Calculated properties

Task: estimate the isotropic Eliashberg theory in r2SCAN result for ZnAl2 in P-3m1, trigonal.
Answer: superconducting temperature by isotropic Eliashberg theory 0.9 K

Q: What does isotropic Eliashberg theory in r2SCAN give for V2InC in P63/mmc?
A: The superconducting temperature by isotropic Eliashberg theory is 0.1 K.

Q: What does isotropic Eliashberg theory in r2SCAN give for NbV2C2 in R-3m?
A: The superconducting temperature by isotropic Eliashberg theory is 0.5 K.

Q: What does isotropic Eliashberg theory in r2SCAN give for Sc2SbO in Pmmn, orthorhombic?
A: The superconducting temperature by isotropic Eliashberg theory is 0.2 K.

Q: What does isotropic Eliashberg theory in r2SCAN give for Y8C3O in R-3m?
A: The superconducting temperature by isotropic Eliashberg theory is 0.0 K.

Q: What does isotropic Eliashberg theory in r2SCAN give for Y2Ir3Si in R-3m, rhombohedral?
A: The superconducting temperature by isotropic Eliashberg theory is 2.5 K.

Q: What does isotropic Eliashberg theory in r2SCAN give for Ho3IrB7 in Cmcm, orthorhombic?
A: The superconducting temperature by isotropic Eliashberg theory is 0.0 K.

Task: estimate the Eliashberg theory (on r2SCAN's linear response, with PBEsol's spin-orbit correction) result for Hf2NbIn in Cmcm, orthorhombic (spin-orbit: if heavy).
Answer: superconducting temperature by isotropic Eliashberg theory 1.9 K, superconducting temperature by anisotropic Eliashberg theory in r2SCAN, with any correction for spin-orbit coupling 2.0 K, electron-phonon coupling λ 0.57, logarithmic mean energy of the phonons that couple in r2SCAN, with any correction for spin-orbit coupling 13.2 meV, Sommerfeld coefficient γ in r2SCAN, with any correction for spin-orbit coupling 12.54 mJ/(mol K²) and London penetration depth without defects in r2SCAN, with any correction for spin-orbit coupling 91 nm

Q: What does isotropic Eliashberg theory in r2SCAN give for Sc2InS4 in Fd-3m, cubic?
A: The superconducting temperature by isotropic Eliashberg theory is 7.5 K.

Task: estimate the isotropic Eliashberg theory in r2SCAN result for Hf2ZrO in Cc.
Answer: superconducting temperature by isotropic Eliashberg theory 0.0 K

Q: What does Eliashberg theory (on r2SCAN's linear response, with PBEsol's spin-orbit correction) give for Zr6ZnSb2 in P-62m, hexagonal (spin-orbit: if heavy)?
A: The superconducting temperature by isotropic Eliashberg theory is 0.0 K, the superconducting temperature by anisotropic Eliashberg theory in r2SCAN, with any correction for spin-orbit coupling is 0.0 K, the electron-phonon coupling λ is 0.21, the logarithmic mean energy of the phonons that couple in r2SCAN, with any correction for spin-orbit coupling is 15.8 meV, the Sommerfeld coefficient γ in r2SCAN, with any correction for spin-orbit coupling is 10.92 mJ/(mol K²) and the product of λ and the phonons' mean square energy in r2SCAN, with any correction for spin-orbit coupling is 68 meV².

Task: estimate the isotropic Eliashberg theory in r2SCAN result for BaSr2Ag4 in Immm, orthorhombic.
Answer: superconducting temperature by isotropic Eliashberg theory 0.0 K